crystal & symmetry & system & functional & remark & result \\
\hline
monoclinic ZrCu₃NaTeSeS₂ & Cm & - & SevenNet-l3i5 (machine-learned potential) & - & elastic Debye temperature 223.0 K \\
orthorhombic HgCdAsBr & Pmma & 2D form, 1 monolayer & HISS+SOC & - & theoretical smallest direct gap 2.672 eV \\
Ge2N2O & Cm & Na substituting for Ge, 1 in 12 & DFT-LDA & doubtful: it includes the strain energy of another functional's geometry & substitution energy 6.98 eV \\
monoclinic La₃NPBi & P2₁/m & neutral vacant P site, 24-site supercell & HSE06 hybrid DFT & - & density of states within about 0.4 eV of the Fermi level 0.289 states/eV per atom \\